Within r2SCAN+rVV10, a surface Zr atom (bonded to 6 O, and to Cl of the adsorbate; 1.0 Å below the adsorbate-free surface's top heavy atom; one of 2 alike) beside intact adsorbed MoO2Cl2 on clean m-ZrO₂(1̄11) (adsorbate coverage of 0.75 per nm²) (remark: at best metastable, as a reacted form is lower) is found to have a min. Zr-O bond distance of 2.04 angstrom, a longest Zr–O bond length of 2.42 angstrom and a length of the Zr-Cl bond to the adsorbed species of 2.60 angstrom.